Formula	System	Functional	Remark	Result
gas-phase dissociative ionization e⁻ + RhCp(PF3) → RhCp⁺ + PF3 + 2 e⁻	-	PBE0-D3(BJ)//ωB97X-D3(BJ)	not checked against measurements; a ground state's spin is unsure	thermochemical threshold energy at 0 K 8.47 eV
dissociative (e,2e) ionization of gas-phase Ga(NCO)2 to NCO⁺ and neutral Ga(NCO)	-	r2SCAN-D4//ωB97X-D3(BJ)	not checked against measurements	thermochemical threshold energy at 0 K 13.90 eV
gas-phase reaction Hf(CH3)2Cp2 + HOSiH2OSiH2OH → Hf(OSiH2OSiH2OH)(CH3)Cp2 + CH4	second reactant: a molecular model of a pair of neighbouring silanols; surface modeled: silica	PW6B95-D3(BJ)//ωB97X-D3(BJ)	not checked against measurements	reaction enthalpy at 298 K -210.9 kJ/mol
low-density a-InGaZnO4 model with ρ = 5.53 g·cm⁻³	Ga atom (with a share of the trapped electrons; neighbours O at 1.87, 1.87 and 1.93 Å; nearest metal In at 2.59 Å; 1.82 Å from the defect) at an O vacancy (charge 0; the missing O was bonded to 3 In and 1 Ga; nearest metals In at 1.5 Å, Ga at 1.8 Å, In at 2.6 Å, In at 2.7 Å and Ga at 3.2 Å)	HSE06 ΔSCF on r2SCAN geometries	not checked against measurements; a learned potential made the glass; includes a lasting rearrangement of the glass	core-level Ga 2p binding-energy shift (relative to its element's mean in the defect-free film) -0.31 eV
sinoite (disilicon dinitride oxide)	missing N atom, net spin 0 μB at charge +1 and 1 μB at charge 0	DD-r2SCAN	the same atoms are lower as another defect; such values missed their lab check	emission width at 0 K (electron capture at charge +1) 0.58 eV; emission width at 0 K (hole capture at charge 0) 0.60 eV
indium-doped wurtzite AlN (16.7% of cation sites)	(0001) film at +1% biaxial strain, one quasi-random Al40In8N48 cell, single domain	r2SCAN+rVV10	-	clamped-ion piezoelectric constant e33 -0.47 C/m²; internal-strain part of the piezoelectric constant e33 2.02 C/m²; clamped-ion elastic constant C33 431 GPa
reaction Al(hfac)I2* → AlI2* + hfac* on Al-terminated θ-CuAl2(001)	hfac: hexafluoroacetylacetonate	harmonic transition-state theory on r2SCAN+rVV10//rev-vdW-DF2	the same calculation in rev-vdW-DF2 missed its lab check on barriers; an adsorbate has partly split	log10 of the forward rate constant in s⁻¹ (200 °C) 4.2; log10 of the forward rate constant in s⁻¹ (300 °C) 5.7; log10 of the forward rate constant in s⁻¹ (400 °C) 6.8
*AlH(CH3)2Cl + *TiCl3 → *Al(CH3)2Cl + *TiHCl3 on Al-terminated Al3Ti(110)	-	optB88-vdW//rev-vdW-DF2	the same calculation in rev-vdW-DF2 missed its lab check; further bonds break past the saddle	activation barrier from the separately adsorbed reactants 0.65 eV